[r²SCAN+rVV10] LiHgPS4 (I-4): net magnetic moment = 0.00 μB/atom
[r²SCAN+rVV10] Ti2Zr2LaBa3N8 (C2/m): net magnetic moment = 0.00 μB/atom
[r2SCAN] NbTi6CN6 (R3m): net magnetic moment = 0.00 μB/atom
[r2SCAN] strontium magnesium fluoride (SrMg2F6) (Pnma): net magnetic moment = 0.00 μB/atom
[r²SCAN+rVV10] AlH2SBr3 (P2_1): net magnetic moment = 0.00 μB/atom
[r2SCAN] Hf-Nb-Cu compound Hf3Nb5Cu3 (I4mm): net magnetic moment = 0.00 μB/atom
[r²SCAN+rVV10] SnTe3 (P4/mmm): net magnetic moment = 0.00 μB/atom
[r2SCAN] Ni3Cu (Pm-3m): net magnetic moment = 0.43 μB/atom
[r2SCAN] Ra2HfSi2O8 (P4bm): net magnetic moment = 0.00 μB/atom
[r2SCAN] W2PN (P-6m2): net magnetic moment = 0.00 μB/atom
[r2SCAN] Lu-Y-Pt compound LuYPt6 (Fm-3m): net magnetic moment = 0.00 μB/atom
[HSE06] lanthanum indium aluminum nitride (La4InAl3N8) (P3_121): net magnetic moment = 0.00 μB/atom
[r2SCAN] lanthanum gallium nitride (LaGaN2) (P3_121): net magnetic moment = 0.00 μB/atom
[r²SCAN+rVV10] AlSbSiB3N3Te (P3): net magnetic moment = 0.00 μB/atom
[HSE06] SbBO3 (Pc): net magnetic moment = 0.00 μB/atom
[r2SCAN] Sm-Mg-Bi compound Sm5Mg14Bi5 (P4/mmm) (remark: 4f moments left out): net magnetic moment = 0.00 μB/atom
[r²SCAN+rVV10] Mg4Te3Br2 (I-4m2): net magnetic moment = 0.00 μB/atom
[r²SCAN+rVV10] AlSb3O6 (P2_1): net magnetic moment = 0.00 μB/atom
[r²SCAN+rVV10] hafnium tin sulfide (Hf3Sn5S12) (Pm): net magnetic moment = 0.00 μB/atom
[HSE06] BeZn5Se4Br4 (P-42m): net magnetic moment = 0.00 μB/atom
[r²SCAN+rVV10] cinnabar-type mercuric telluride: net magnetic moment = 0.00 μB/atom
[r2SCAN] vanadium beryllium silicide (V2BeSi3) (C222_1): net magnetic moment = 0.00 μB/atom
[PBE0] BeCl2 (I-43m): net magnetic moment = 0.00 μB/atom
[r²SCAN+rVV10] lithium niobite (R3m): net magnetic moment = 0.00 μB/atom